{"compound": "N2 on clean Ta(110)", "system": "molecular adsorption, coverage 0.81 nm⁻²", "method": "vdW-DF2", "remark": "the same calculation in r2SCAN+rVV10 missed its lab check", "adsorption energy E_ads (negative = exothermic) [eV]": -2.13}
{"compound": "RuCp2 adsorbed on bare anatase TiO2(001)", "system": "molecular adsorption, coverage 0.78 nm⁻²", "method": "r²SCAN+rVV10", "remark": "not checked against measurements; the real surface's reconstruction is left out; the surface is metastable, as it has a lower form; a bond of the surface opens", "adsorption energy E_ads (negative = exothermic) [eV]": -0.80}
{"compound": "Rh(CH2CHCH2)(CO)2* on Si-terminated RhSi(011) (MnP prototype, b < a < c) at a preadsorbed Rh coverage of 20.2 nm⁻²", "system": "slab cell with a surface area of 1.58 nm²", "method": "optB88-vdW//rev-vdW-DF2", "remark": "the same calculation in rev-vdW-DF2 missed its lab check on clean surfaces; an adsorbed state may be short-lived; it may split as it lands", "E_ads (negative if bound) [eV]": -4.47, "ΔE_ads relative to the clean surface (positive = weaker adsorption) [eV]": -1.74}
{"compound": "Rh(hfac)(CO)2 adsorbed on Rh(111) precovered with 23.5 B per nm²", "system": "1.57 nm² cell, hfac: hexafluoroacetylacetonate", "method": "optB88-vdW//rev-vdW-DF2", "remark": "the same calculation in rev-vdW-DF2 missed its lab check on clean surfaces; the surface itself rearranges; the layer has a lower arrangement that the search missed; the search may have missed a lower arrangement of the layer", "E_ads (negative if bound) [eV]": -3.33, "ΔE_ads relative to the clean surface (positive = weaker adsorption) [eV]": 0.08}
{"compound": "SiHBr3 on Si-terminated Mo5Si3(110)", "method": "optB88-vdW//rev-vdW-DF2", "remark": "the same calculation in rev-vdW-DF2 missed its lab check", "E_ads (negative if bound) [eV]": -0.63, "formation energy referenced to gas-phase HBr, SiH4 and H2 [eV]": -2.99}
{"compound": "H2* on RuAl(100) (Al-terminated) with 5.6 I per nm² pre-adsorbed", "system": "slab cell with a surface area of 1.07 nm²", "method": "optB88-vdW//rev-vdW-DF2", "remark": "the same calculation in rev-vdW-DF2 missed its lab check on clean surfaces; a stray imaginary mode, so a lower structure may lie near", "E_ads (negative if bound) [eV]": -0.09, "ΔE_ads relative to the clean surface (positive = weaker adsorption) [eV]": -0.03}
{"compound": "CHF3 on a suspended single layer of WS2", "system": "molecular adsorption, coverage 0.72 nm⁻²", "method": "r²SCAN+rVV10", "remark": "not checked against measurements", "adsorption energy E_ads (negative = exothermic) [eV]": -0.19}
{"compound": "Si3H8(ads) on CoSi2(111) (Si-term., 1.8 PF3/nm² preadsorbed)", "system": "slab cell with a surface area of 1.12 nm²", "method": "optB88-vdW//rev-vdW-DF2", "remark": "the same calculation in rev-vdW-DF2 missed its lab check on clean surfaces", "E_ads (negative if bound) [eV]": -0.76, "ΔE_ads relative to the clean surface (positive = weaker adsorption) [eV]": -0.13}